First-principles data

We ran r2SCAN on HSE06 geometries on a Si monovacancy in beta-silicon nitride in P6_3/m (charge -3, spin 1/2, about Cs symmetry, nucleus: N with 3 Si at 1.73 Å, 2.81 Å from the atom with the most spin) and found that its ¹⁴N NQCC is -2.48 MHz and its Voronoi spin population of the atom is 0.014 electrons. When P substituting for Al in wurtzite aluminum nitride in P6_3mc (charge -3, spin 1/2, about C1 symmetry, nucleus: N with 4 Al at 1.85 to 1.94 Å, 3.07 Å from the atom with the most spin) is calculated with r2SCAN on HSE06 geometries (remark: this charge is never the stable one), the ¹⁴N NQCC is -0.28 MHz and the Voronoi spin population of the atom is 0.043 electrons. We ran r2SCAN on HSE06 geometries on As substituting for Ga in wurtzite gallium nitride (charge +1, spin 1/2, about C3v symmetry, nucleus: N with 3 Ga at 1.93 Å and 1 As at 2.16 Å, with the most spin) (remark: this charge is never the stable one) and found that its ¹⁴N NQCC is 1.07 MHz and its Voronoi spin population of the atom is 0.336 electrons. When the O–H complex (O(N)–H(i)) in sinoite (disilicon dinitride oxide) (charge -1, spin 1/2, about C1 symmetry, nucleus: N with 3 Si at 1.69 to 1.82 Å, 1.82 Å from the atom with the most spin) is calculated with r2SCAN on HSE06 geometries (remark: this charge is never the stable one), the ¹⁴N NQCC is -2.02 MHz and the Voronoi spin population of the atom is 0.107 electrons.